Simulation summary

Cr2F5 (space group Imma, no. 74)
functional: DFT-PBE
density: 2.84 g/cm³
energy above competing phases: 64 meV/atom
cohesive energy: 4.46 eV/atom

Ca3ReN3 (space group P63/m)
functional: DFT (r2SCAN)
computed band gap: 0.00 eV

alpha-MnS (space group Fm-3m, no. 225)
functional: DFT-PBE
magnetic moment: 0.00 μB per atom

antifluorite Na2O
functional: r2SCAN+rVV10
density: 2.50 g/cm³
cohesive energy: 3.09 eV/atom
measured: density = 2.39 g/cm³ (fluorite, X-ray), cohesive energy = 210.3 kcal/mol (experimental atomization energy per formula unit)

A15 Nb3Pb (space group Pm-3n, no. 223)
functional: DFT (r2SCAN)
largest atomic moment: 0.06 μB
magnetisation: 0.05 T
size of the spin polarisation at Fermi level: 16 %

Zr5SnBi2 (space group C2/m, no. 12)
functional: DFT-PBE
magnetic moment: 0.00 μB per atom

Mo5SiC4 (space group P-6m2, no. 187)
functional: DFT (r2SCAN)
formation energy: -0.10 eV per atom

Sc2RhSi2 (space group P4/mbm, no. 127)
functional: DFT (r2SCAN)
magnetic moment: 0.00 μB per atom

SrPbHgWO6 (space group R3, no. 146)
functional: DD-r2SCANH with spin-orbit coupling
excess of the least direct gap over the band gap by DD-r2SCANH: 0.00 eV

V3Co (space group Pm-3n, no. 223)
functional: DFT (r2SCAN)
density: 7.15 g/cm³
energy above competing phases: -58 meV/atom
cohesive energy: 4.85 eV/atom
states at Fermi level: 0.50 per eV per atom

Cd(OH)2·4H2O (space group C2)
functional: r2SCAN+rVV10
magnetic moment: 0.00 μB per atom

VMo2Re (space group Immm, no. 71)
functional: DFT (r2SCAN)
bulk modulus: 284 GPa